Relaxed structures from a DFT study of these cases:
- H2 adsorbed on a full inhibitor layer of ethanol (bound by EtOH + OH* → C2H5O* + H2O; 3.4 per nm²) on amorphous MoO3 with 4.1 OH per nm² (a model of molybdenum's native oxide)
- the reaction C2H5O* + H2 → EtOH + H* at a full inhibitor layer of ethanol (bound by EtOH + OH* → C2H5O* + H2O; 3.4 per nm²) on amorphous MoO3 with 4.1 OH per nm² (a model of molybdenum's native oxide)

They can include metastable forms and reference structures, such as a clean host or a free molecule. Learned potentials proposed many of the starting structures, and made any amorphous part.

A slab (C10H28Mo24O75), relaxed in r2SCAN+rVV10 with the first 43 atoms held:
137
Lattice="13 0 0 -6.5 11.2583 0 0 0 30" pbc="T T F"
O -2.151 4.494 6
O -0.95 9.185 7.229
O 8.567 1.091 7.396
Mo -2.117 4.834 7.626
O -1.539 6.527 7.747
O 6.435 5.624 7.984
O 9.152 5.327 8.115
O -0.499 4.087 8.322
O 10.257 3.019 8.43
O 5.813 8.746 8.506
O 2.169 2.164 8.592
O 3.189 4.625 8.637
Mo -1.074 8.255 8.609
O 0.763 7.199 8.722
Mo 8.963 1.84 8.828
O 2.924 8.847 8.979
O 7.749 3.328 9.081
Mo 7.602 5.463 9.164
O -2.623 8.65 9.317
O 4.824 2.537 9.488
Mo 2.947 3.269 9.6
O 0.022 9.267 9.84
O 9.829 0.616 9.915
O -0.38 1.605 9.937
O 7.693 7.056 9.885
Mo 1.635 8.255 9.87
Mo -0.291 3.282 9.985
O -5.095 9.765 10.029
O 7.378 1.193 10.089
Mo 6.277 8.704 10.109
O -2.503 11.09 10.23
Mo 6.331 2.698 10.397
O 1.331 3.843 10.587
O 6.424 4.612 10.554
O -1.199 6.78 10.633
O 5.244 7.024 10.683
O 5.21 9.742 10.908
Mo -3.538 9.984 10.949
O 9.081 5.018 10.977
O -1.529 3.874 11.064
O 2.178 7.141 11.236
O 3.85 4.557 11.278
O 2.118 9.838 11.312
O 3.029 2.06 11.464
Mo 9.028 0.247 11.629
O 9.088 2.45 11.691
Mo 4.899 5.771 11.887
O -2.737 8.569 11.975
O 5.975 2.459 12.058
Mo 9.684 4.037 12.276
Mo -1.511 7.224 12.26
O -4.074 10.906 12.349
O 6.994 8.279 12.423
O 10.321 0.182 12.68
O 0.15 7.766 12.733
O 7.55 0.534 12.863
O -2.107 5.711 12.934
Mo 2.764 1.702 13.149
O 0.869 1.988 13.119
O 6.149 5.158 13.085
O 3.925 6.662 13.084
Mo 1.973 7.196 13.224
O 11.079 3.027 13.513
O 4.592 0.747 13.57
O 8.608 4.382 13.61
O 3.341 3.101 13.883
Mo 6.292 1.233 13.97
O 1.515 5.847 14.136
Mo 7.053 8.39 14.152
O 2.309 8.501 14.237
Mo -0.571 2.173 14.3
O -1.817 7.94 14.407
O 6.539 2.926 14.597
O -4.56 9.287 14.622
O 7.302 6.706 14.846
H -2.158 10.62 14.816
O 11.936 0.614 14.948
Mo 6.81 4.835 14.866
O 5.618 9.193 14.853
O 2.298 0.777 14.993
O 6.565 0.347 15.373
H 9.195 2.281 15.39
O -0.059 3.111 15.607
H 9.213 1.593 15.68
O 5.395 5.005 15.738
O -2.346 10.279 15.711
H -1.126 5.616 15.753
H 1.337 9.711 16.031
Mo -2.08 8.266 16.085
O 3.255 10.388 16.095
O 8.045 4.53 16.251
H -2.454 4.617 16.345
Mo -4.188 10.918 16.384
Mo 5.039 10.346 16.469
C -1.822 5.474 16.585
O -2.731 6.616 16.657
O -5.907 10.559 16.656
O -0.57 8.327 16.827
C 2.146 9.749 16.752
H 4.908 2.231 16.927
H 2.458 8.728 16.994
O -3.649 9.037 17.197
O 5.032 9.001 17.477
H 7.994 0.302 17.72
O 11.498 0.479 17.669
O 2.732 0.607 17.716
H 0.136 1.7 17.74
H -0.407 4.459 17.794
H 8.312 7.359 17.797
O 6.681 2.455 17.906
C -1.092 5.302 17.892
C 5.264 2.219 17.962
Mo 7.899 3.827 18.002
C 1.761 10.536 17.982
H -0.503 6.189 18.128
C -4.423 8.335 18.206
H 5.143 1.207 18.35
C -0.669 1.365 18.401
H 4.644 4.243 18.38
H 7.66 8.906 18.356
H 0.886 10.058 18.427
O 9.392 3.214 18.525
H 11.704 2.227 18.645
H -1.79 5.097 18.705
H 2.567 10.552 18.716
H 3.482 2.984 18.82
C 4.541 3.241 18.8
O 7.412 5.062 19.054
H -2.711 7.637 19.306
H -6.004 11.099 19.382
C -3.627 8.204 19.479
C -0.129 0.695 19.644
H 4.92 3.247 19.824
H -3.366 9.186 19.879
H 0.484 1.407 20.198
H -4.221 7.667 20.22
H 12.058 0.359 20.288

A slab (C10H28Mo24O75), relaxed in r2SCAN+rVV10 with the first 43 atoms held:
137
Lattice="13 0 0 -6.5 11.2583 0 0 0 30" pbc="T T F"
O -2.151 4.494 6
O -0.95 9.185 7.229
O 8.567 1.091 7.396
Mo -2.117 4.834 7.626
O -1.539 6.527 7.747
O 6.435 5.624 7.984
O 9.152 5.327 8.115
O -0.499 4.087 8.322
O 10.257 3.019 8.43
O 5.813 8.746 8.506
O 2.169 2.164 8.592
O 3.189 4.625 8.637
Mo -1.074 8.255 8.609
O 0.763 7.199 8.722
Mo 8.963 1.84 8.828
O 2.924 8.847 8.979
O 7.749 3.328 9.081
Mo 7.602 5.463 9.164
O -2.623 8.65 9.317
O 4.824 2.537 9.488
Mo 2.947 3.269 9.6
O 0.022 9.267 9.84
O 9.829 0.616 9.915
O -0.38 1.605 9.937
O 7.693 7.056 9.885
Mo 1.635 8.255 9.87
Mo -0.291 3.282 9.985
O -5.095 9.765 10.029
O 7.378 1.193 10.089
Mo 6.277 8.704 10.109
O -2.503 11.09 10.23
Mo 6.331 2.698 10.397
O 1.331 3.843 10.587
O 6.424 4.612 10.554
O -1.199 6.78 10.633
O 5.244 7.024 10.683
O 5.21 9.742 10.908
Mo -3.538 9.984 10.949
O 9.081 5.018 10.977
O -1.529 3.874 11.064
O 2.178 7.141 11.236
O 3.85 4.557 11.278
O 2.118 9.838 11.312
O 3.012 2.068 11.463
Mo 9.032 0.248 11.632
O 9.089 2.444 11.686
Mo 4.898 5.771 11.889
O -2.738 8.561 11.981
O 6.001 2.478 12.064
Mo 9.684 4.034 12.271
Mo -1.523 7.209 12.263
O -4.083 10.905 12.34
O 7.033 8.28 12.402
O 10.328 0.178 12.679
O 0.128 7.764 12.758
O 7.561 0.533 12.893
O -2.1 5.674 12.911
Mo 2.744 1.707 13.147
O 0.838 1.925 13.117
O 6.14 5.149 13.096
O 3.922 6.664 13.078
Mo 1.967 7.212 13.223
O 4.597 0.842 13.484
O 11.055 3.012 13.523
O 8.598 4.384 13.597
O 3.253 3.128 13.887
Mo 6.269 1.242 13.953
Mo 7.107 8.406 14.128
O 1.531 5.874 14.161
O 2.324 8.529 14.212
Mo -0.575 2.188 14.307
O -1.912 7.8 14.436
O 6.578 2.904 14.603
O -4.492 9.29 14.582
O 7.324 6.715 14.837
O 5.682 9.238 14.811
Mo 6.852 4.847 14.858
O 2.385 0.738 14.994
O 11.94 0.667 15.042
O 6.42 0.311 15.381
O -0.009 3.182 15.549
H -1.417 10.732 15.742
O 5.449 4.983 15.759
H -1.007 5.587 15.851
O -2.227 10.181 15.887
H 1.396 9.787 15.98
Mo -2.027 8.169 16.121
O 3.325 10.422 16.08
O 8.105 4.529 16.227
Mo -4.108 10.856 16.365
H -2.291 4.554 16.475
Mo 5.102 10.317 16.478
O -5.837 10.521 16.635
C -1.672 5.424 16.705
O -0.453 8.264 16.717
C 2.197 9.792 16.712
O -2.6 6.539 16.837
H 4.928 2.369 16.862
H 2.482 8.759 16.933
O -3.694 8.901 17.15
O 5.042 8.914 17.403
H 8.266 7.149 17.504
H 0.12 1.703 17.565
H 8.06 0.332 17.714
O 2.807 0.543 17.7
O 11.598 0.35 17.784
O 6.715 2.458 17.844
C 5.292 2.249 17.887
H -0.177 4.441 17.852
H 7.428 8.642 17.946
Mo 7.934 3.824 17.975
C -0.892 5.254 17.983
C -4.612 8.127 17.968
C 1.814 10.558 17.955
H 5.155 1.209 18.183
H -0.331 6.162 18.214
C -0.615 1.404 18.318
H 0.932 10.079 18.384
H 11.699 2.24 18.482
O 9.422 3.203 18.504
H 4.709 4.235 18.5
H 2.615 10.549 18.695
H 3.531 2.956 18.831
C 4.594 3.199 18.824
H -1.557 5.016 18.813
O 7.425 5.039 19.039
H -1.924 10.325 19.086
H 0.727 0.129 19.418
H -3.12 7.505 19.388
C -4.088 8.01 19.376
H -1.298 10.06 19.387
C 0.048 0.963 19.602
H 4.981 3.102 19.84
H -3.98 8.993 19.836
H 0.631 1.792 20.009
H 8.213 7.417 19.968
H 12.304 0.665 20.341

A slab (C10H26Mo24O75), relaxed in r2SCAN+rVV10 with the first 43 atoms held:
135
Lattice="13 0 0 -6.5 11.2583 0 0 0 30" pbc="T T F"
O -2.151 4.494 6
O -0.95 9.185 7.229
O 8.567 1.091 7.396
Mo -2.117 4.834 7.626
O -1.539 6.527 7.747
O 6.435 5.624 7.984
O 9.152 5.327 8.115
O -0.499 4.087 8.322
O 10.257 3.019 8.43
O 5.813 8.746 8.506
O 2.169 2.164 8.592
O 3.189 4.625 8.637
Mo -1.074 8.255 8.609
O 0.763 7.199 8.722
Mo 8.963 1.84 8.828
O 2.924 8.847 8.979
O 7.749 3.328 9.081
Mo 7.602 5.463 9.164
O -2.623 8.65 9.317
O 4.824 2.537 9.488
Mo 2.947 3.269 9.6
O 0.022 9.267 9.84
O 9.829 0.616 9.915
O -0.38 1.605 9.937
O 7.693 7.056 9.885
Mo 1.635 8.255 9.87
Mo -0.291 3.282 9.985
O -5.095 9.765 10.029
O 7.378 1.193 10.089
Mo 6.277 8.704 10.109
O -2.503 11.09 10.23
Mo 6.331 2.698 10.397
O 1.331 3.843 10.587
O 6.424 4.612 10.554
O -1.199 6.78 10.633
O 5.244 7.024 10.683
O 5.21 9.742 10.908
Mo -3.538 9.984 10.949
O 9.081 5.018 10.977
O -1.529 3.874 11.064
O 2.178 7.141 11.236
O 3.85 4.557 11.278
O 2.118 9.838 11.312
O 3.026 2.06 11.464
Mo 9.029 0.247 11.629
O 9.084 2.452 11.697
Mo 4.9 5.771 11.887
O -2.737 8.569 11.974
O 5.971 2.458 12.058
Mo 9.683 4.04 12.278
Mo -1.51 7.225 12.26
O -4.076 10.905 12.349
O 6.994 8.278 12.425
O 10.322 0.183 12.681
O 0.15 7.769 12.733
O 7.549 0.53 12.86
O -2.103 5.711 12.933
Mo 2.758 1.702 13.148
O 0.861 1.986 13.113
O 6.145 5.153 13.087
O 3.926 6.663 13.083
Mo 1.974 7.201 13.224
O 11.068 3.026 13.521
O 4.586 0.75 13.574
O 8.605 4.396 13.607
O 3.333 3.101 13.884
Mo 6.291 1.231 13.967
O 1.518 5.855 14.141
Mo 7.047 8.393 14.154
O 2.313 8.508 14.234
Mo -0.571 2.185 14.302
O -1.817 7.944 14.405
O 6.566 2.917 14.591
O -4.559 9.279 14.627
O 5.617 9.212 14.845
H -2.163 10.629 14.814
Mo 6.817 4.833 14.865
O 7.282 6.707 14.856
O 11.933 0.636 14.973
O 2.288 0.774 14.989
O 6.568 0.347 15.371
O -0.048 3.14 15.591
O 5.401 4.978 15.741
O -2.348 10.286 15.71
H -1.124 5.631 15.756
H 1.335 9.73 16.024
Mo -2.08 8.275 16.082
O 3.252 10.412 16.097
O 8.055 4.524 16.248
H -2.453 4.63 16.34
Mo -4.191 10.921 16.385
Mo 5.034 10.35 16.475
C -1.823 5.487 16.585
O -2.734 6.627 16.658
C 2.14 9.77 16.749
O -5.907 10.55 16.663
O -0.568 8.335 16.82
H 4.894 2.266 16.926
H 2.455 8.75 16.992
O -3.643 9.048 17.204
O 5.014 8.988 17.461
H 7.987 0.322 17.714
O 11.504 0.456 17.706
O 2.727 0.618 17.712
H 0.12 1.709 17.699
H -0.407 4.472 17.794
H 8.314 7.375 17.812
O 6.664 2.483 17.911
C -1.095 5.312 17.894
C 5.247 2.251 17.962
Mo 7.895 3.842 18.005
C 1.75 10.556 17.977
H -0.509 6.2 18.134
C -4.411 8.349 18.22
H 5.121 1.239 18.348
C -0.666 1.385 18.386
H 4.634 4.277 18.382
H 7.678 8.926 18.381
H 0.873 10.079 18.419
O 9.383 3.209 18.518
H 11.696 2.244 18.611
H -1.794 5.102 18.704
H 2.554 10.571 18.714
H 3.464 3.023 18.815
C 4.525 3.274 18.799
O 7.43 5.088 19.053
H -2.691 7.638 19.301
H -5.958 11.175 19.399
C -3.602 8.212 19.484
C -0.092 0.771 19.642
H 4.9 3.276 19.824
H -3.331 9.191 19.882
H 0.521 1.512 20.157
H -4.192 7.678 20.231
H 12.113 0.447 20.315

A slab (C10H26Mo24O75), relaxed in r2SCAN+rVV10 with the first 43 atoms held:
135
Lattice="13 0 0 -6.5 11.2583 0 0 0 30" pbc="T T F"
O -2.151 4.494 6
O -0.95 9.185 7.229
O 8.567 1.091 7.396
Mo -2.117 4.834 7.626
O -1.539 6.527 7.747
O 6.435 5.624 7.984
O 9.152 5.327 8.115
O -0.499 4.087 8.322
O 10.257 3.019 8.43
O 5.813 8.746 8.506
O 2.169 2.164 8.592
O 3.189 4.625 8.637
Mo -1.074 8.255 8.609
O 0.763 7.199 8.722
Mo 8.963 1.84 8.828
O 2.924 8.847 8.979
O 7.749 3.328 9.081
Mo 7.602 5.463 9.164
O -2.623 8.65 9.317
O 4.824 2.537 9.488
Mo 2.947 3.269 9.6
O 0.022 9.267 9.84
O 9.829 0.616 9.915
O -0.38 1.605 9.937
O 7.693 7.056 9.885
Mo 1.635 8.255 9.87
Mo -0.291 3.282 9.985
O -5.095 9.765 10.029
O 7.378 1.193 10.089
Mo 6.277 8.704 10.109
O -2.503 11.09 10.23
Mo 6.331 2.698 10.397
O 1.331 3.843 10.587
O 6.424 4.612 10.554
O -1.199 6.78 10.633
O 5.244 7.024 10.683
O 5.21 9.742 10.908
Mo -3.538 9.984 10.949
O 9.081 5.018 10.977
O -1.529 3.874 11.064
O 2.178 7.141 11.236
O 3.85 4.557 11.278
O 2.118 9.838 11.312
O 3.01 2.067 11.461
Mo 9.032 0.248 11.632
O 9.088 2.445 11.689
Mo 4.898 5.771 11.889
O -2.737 8.561 11.98
O 6.001 2.478 12.064
Mo 9.682 4.036 12.273
Mo -1.521 7.211 12.263
O -4.084 10.904 12.341
O 7.032 8.278 12.409
O 10.328 0.178 12.681
O 0.131 7.767 12.754
O 7.559 0.533 12.89
O -2.099 5.676 12.912
Mo 2.739 1.707 13.145
O 0.833 1.922 13.115
O 6.138 5.148 13.097
O 3.922 6.665 13.079
Mo 1.967 7.213 13.223
O 4.594 0.844 13.484
O 11.053 3.01 13.525
O 8.596 4.387 13.599
O 3.247 3.129 13.883
Mo 6.267 1.242 13.95
Mo 7.106 8.404 14.135
O 1.529 5.874 14.159
O 2.324 8.528 14.215
Mo -0.577 2.187 14.31
O -1.9 7.806 14.43
O 6.574 2.903 14.604
O -4.489 9.282 14.589
O 7.316 6.713 14.844
O 5.683 9.243 14.815
Mo 6.844 4.845 14.861
O 2.377 0.737 14.986
O 11.94 0.67 15.056
O 6.42 0.309 15.378
O -0.007 3.187 15.544
H -1.419 10.735 15.723
O 5.439 4.981 15.757
H -1.037 5.589 15.829
O -2.231 10.187 15.866
H 1.404 9.775 15.987
Mo -2.033 8.176 16.114
O 3.33 10.414 16.093
O 8.092 4.522 16.234
Mo -4.106 10.864 16.365
H -2.322 4.56 16.457
Mo 5.109 10.312 16.486
O -5.833 10.523 16.639
C -1.7 5.428 16.685
O -0.466 8.263 16.729
C 2.201 9.787 16.723
O -2.627 6.547 16.816
H 4.93 2.297 16.917
H 2.486 8.756 16.955
O -3.679 8.919 17.16
O 5.055 8.907 17.408
H 0.107 1.708 17.551
H 8.254 7.201 17.593
H 8.06 0.336 17.706
O 2.812 0.559 17.693
O 11.601 0.342 17.796
H -0.205 4.443 17.828
C 5.299 2.231 17.946
O 6.716 2.464 17.887
Mo 7.927 3.841 17.991
C -0.917 5.258 17.961
C -4.559 8.176 18.043
C 1.808 10.564 17.957
H 7.499 8.721 18.088
H -0.352 6.164 18.19
H 5.178 1.202 18.288
C -0.621 1.411 18.311
H 0.921 10.091 18.384
H 11.685 2.242 18.467
O 9.42 3.234 18.523
H 4.688 4.233 18.47
H 2.602 10.56 18.706
C 4.586 3.212 18.841
H -1.581 5.022 18.793
H 3.527 2.955 18.858
O 7.42 5.071 19.038
H 0.739 0.167 19.423
H -2.993 7.492 19.351
C -3.932 8.045 19.408
C 0.052 0.996 19.598
H -3.74 9.028 19.842
H 4.974 3.166 19.859
H 0.626 1.837 19.991
H 8.391 7.496 20.064
H 12.314 0.699 20.344

A slab (C8H22Mo24O74), relaxed in r2SCAN+rVV10 with the first 43 atoms held:
128
Lattice="13 0 0 -6.5 11.2583 0 0 0 30" pbc="T T F"
O -2.151 4.494 6
O -0.95 9.185 7.229
O 8.567 1.091 7.396
Mo -2.117 4.834 7.626
O -1.539 6.527 7.747
O 6.435 5.624 7.984
O 9.152 5.327 8.115
O -0.499 4.087 8.322
O 10.257 3.019 8.43
O 5.813 8.746 8.506
O 2.169 2.164 8.592
O 3.189 4.625 8.637
Mo -1.074 8.255 8.609
O 0.763 7.199 8.722
Mo 8.963 1.84 8.828
O 2.924 8.847 8.979
O 7.749 3.328 9.081
Mo 7.602 5.463 9.164
O -2.623 8.65 9.317
O 4.824 2.537 9.488
Mo 2.947 3.269 9.6
O 0.022 9.267 9.84
O 9.829 0.616 9.915
O -0.38 1.605 9.937
O 7.693 7.056 9.885
Mo 1.635 8.255 9.87
Mo -0.291 3.282 9.985
O -5.095 9.765 10.029
O 7.378 1.193 10.089
Mo 6.277 8.704 10.109
O -2.503 11.09 10.23
Mo 6.331 2.698 10.397
O 1.331 3.843 10.587
O 6.424 4.612 10.554
O -1.199 6.78 10.633
O 5.244 7.024 10.683
O 5.21 9.742 10.908
Mo -3.538 9.984 10.949
O 9.081 5.018 10.977
O -1.529 3.874 11.064
O 2.178 7.141 11.236
O 3.85 4.557 11.278
O 2.118 9.838 11.312
O 2.998 2.066 11.464
Mo 9.032 0.248 11.629
O 9.086 2.445 11.685
Mo 4.896 5.771 11.889
O -2.734 8.563 11.979
O 5.997 2.475 12.063
Mo 9.678 4.035 12.277
Mo -1.517 7.21 12.262
O -4.089 10.908 12.34
O 7.068 8.285 12.428
O 10.324 0.177 12.68
O 0.14 7.763 12.739
O 7.556 0.536 12.879
O -2.104 5.681 12.917
O 6.144 5.145 13.08
O 3.923 6.663 13.083
Mo 2.733 1.722 13.152
O 0.842 1.998 13.163
Mo 1.971 7.21 13.223
O 4.597 0.827 13.475
O 11.041 2.998 13.533
O 8.595 4.376 13.606
Mo 6.261 1.242 13.933
O 3.302 3.128 13.876
O 1.526 5.874 14.159
Mo 7.151 8.384 14.154
O 2.317 8.531 14.212
Mo -0.6 2.183 14.344
O -1.848 7.845 14.418
O 6.533 2.905 14.598
O -4.426 9.244 14.644
O 7.335 6.688 14.833
O 5.718 9.196 14.829
Mo 6.804 4.837 14.866
O 11.956 0.609 14.993
O 2.371 0.764 14.992
O 6.434 0.306 15.365
O -0.121 3.142 15.648
O 5.369 5.024 15.697
H -1.346 10.811 15.692
O -2.194 10.282 15.808
H -1.286 5.84 16.027
H 1.401 9.74 16.026
Mo -2.078 8.329 16.062
O 3.327 10.385 16.119
O 7.986 4.478 16.272
Mo -4.106 10.855 16.349
H -2.716 4.888 16.351
Mo 5.112 10.307 16.484
C 2.214 9.721 16.745
O -5.812 10.475 16.652
C -2.094 5.689 16.753
O -2.964 6.863 16.824
O -0.582 8.308 16.838
H 2.511 8.683 16.92
H 4.843 2.07 17.011
H -3.651 9.096 16.959
O 5.086 8.922 17.433
O 2.847 0.436 17.741
O 11.625 0.385 17.735
H 8.088 0.215 17.825
O 6.709 2.258 17.785
H 0.277 1.573 17.9
Mo 8.029 3.526 17.912
C 5.303 2.081 18.004
C 1.848 10.435 18.024
O 9.521 2.743 18.097
H -0.928 4.48 18.053
C -1.533 5.386 18.117
H 5.183 1.09 18.443
H 4.804 4.142 18.397
C -0.524 1.189 18.538
H -0.895 6.203 18.459
H 0.978 9.933 18.452
H 2.665 10.402 18.747
H -2.33 5.229 18.844
H -1.14 2.032 18.86
C 4.706 3.161 18.867
H 3.644 2.953 19.002
O 7.798 4.584 19.21
H -5.888 10.813 19.362
C 0.014 0.398 19.707
H 5.184 3.191 19.847
H 12.199 0.025 20.329
H 0.649 1.042 20.317
